DFT results

extra oxygen atom in an interstitial position near the (001) Si/SiO2 boundary (atomistic model 2), interface 2, 5.7 Å into a-SiO2, charge 0: bonded to 1 O + 1 Si, charge -2: bonded to 2 Si
functional: HISS
remark: one site in one model; the same calculation in HSE06 missed its lab check
E(0/-2) − EV, with EV of Si: 0.95 eV

O vacancy with 2 N in place of 2 O beside it near the interface of HfO2 on Si(001), 0.3 Å from the upper (001) face of Si, interface 1, into amorphous HfO2
functional: HISS
remark: one site in one model; a metastable level in HSE06; includes a wider rearrangement of the stack; its rebonding leaves an atom further out short of a bond; the same calculation in HSE06 missed its lab check
E(-1/-2) − EV, with EV of Si: 1.21 eV

P on Si's site with added H near the interface of Al2O3 on Si(001), 3.2 Å into the Si from interface 1, the upper (001) face of Si against Al2O3
functional: TASK
remark: one site in one model; one charge is only metastable; the passivant doesn't stay bonded at the defect; the same calculation in HSE06 missed its lab check
E(+2/+1) − EV, with EV of Si: -0.06 eV
E(+2/0) − EV, with EV of Si: -0.10 eV
E(+1/0) − EV, with EV of Si: -0.14 eV

an N vacancy with added Cl near the interface of Si2N2O on Si(001), 0.2 Å into the Si from interface 1
functional: HSE
remark: one site in one model; this method missed its lab check
E(+2/+1) − EV, with EV of Si: 0.26 eV
E(+1/0) − EV, with EV of Si: 0.71 eV

near-interface Si vacancy, HfO2/SiO2 on (110) Si, Si region, 2.8 Å from its upper (110) boundary with SiO2 (interface no. 1), 4 Si in the site's first coordination shell
functional: HISS
remark: one site in one model; includes a wider rearrangement of the stack; not converged with the cell's size; the same calculation in HSE06 missed its lab check
E(+2/0) − EV, with EV of Si: 0.02 eV

silicon vacancy (V_Si) in the vicinity of the Si(111)-Si3N4 interface, 0.7 Å into Si from interface 1, site bonded to 1 N and 3 Si
functional: HSE
remark: one site in one model; a nearby site is lower; a lower state of another sort isn't counted; this method missed its lab check
E(0/-1) − EV, with EV of Si: 0.79 eV
(0/-1) charge transition level below the CBM of Si: 0.34 eV
thermodynamic transition level ε(0/-1) relative to the valence band maximum of amorphous Si3N4: 2.28 eV
conduction band minimum of amorphous Si3N4 minus the (0/-1) charge transition level: 2.17 eV